DFT results

Ba2Nb3SbO12 in P1
functional: DFT-r2SCAN
magnetic moment: 0.00 μ_B/atom

Cd2PtTe2Br4 in P-3m1
functional: DFT-r2SCAN
electron effective mass: 0.60 m_0

CsHfF5 in P4/m
functional: r²SCAN+rVV10
min. optical phonon freq. (Γ point): 64 1/cm
highest zone-centre phonon wavenumber with the longitudinal-optical (LO) correction: 608 1/cm

PrPd2H2 in P6/mmm
functional: DFT-r2SCAN
heat of formation: -0.57 eV atom⁻¹

SrAgAs in P63/mmc
functional: DFT-r2SCAN
heat of formation: -0.92 eV atom⁻¹

Na2Sr2Hg in I4/mmm, pair: Na Sr
functional: PET-MAD scaled to r²SCAN, in a cluster expansion on structures that the potential relaxed and DFT didn't
remark: or higher
temperature at which the structure becomes fully disordered in a machine-learning potential's cluster expansion, rescaled to DFT: 4000 K

Pd3TlPbS2 in R-3m
functional: DFT-r2SCAN
rms Fermi velocity: 2.97 10⁵ m/s
intermediate-to-minimum plasma frequency ratio: 1.0

Ba2Cd2As3 in C2/m
functional: r²SCAN+rVV10
D_calc: 6.00 g cm⁻³
decomposition energy ΔEd (compound minus competing phases): -2 meV atom⁻¹
cohesive energy: 3.30 eV atom⁻¹

cubic EuNbO3
functional: DFT-r2SCAN
heat of formation: -3.05 eV atom⁻¹

Ba2H in P-4m2
functional: r²SCAN+rVV10
heat of formation: -0.28 eV atom⁻¹

AcAl2Si2 in I4/mmm
functional: DFT-PBEsol
volume: 20.0 Å³/atom

Y2H2O in P-3m1
functional: DFT-r2SCAN
magnetic moment: 0.00 μ_B/atom

CaGeN2 in P212121
functional: DFT (LDA)
calculated bandgap: 3.18 eV

YBeB in P63/mmc
functional: DFT-r2SCAN
largest atom-resolved magnetic moment: 0.09 Bohr magnetons
volume magnetization μ0M: 0.07 T
absolute DOS spin polarization at EF: 34 %
lowest energy among non-FM spin configurations, referenced to FM: 21 meV per magnetic atom

Zr2MoTc in Fm-3m
functional: anisotropic Eliashberg theory in r²SCAN
r2SCAN superconducting critical temperature from the anisotropic Eliashberg equations: 6.9 K

RuRhAs2 in Pmn21
functional: isotropic Eliashberg theory in r²SCAN
isotropic Eliashberg Tc: 1.0 K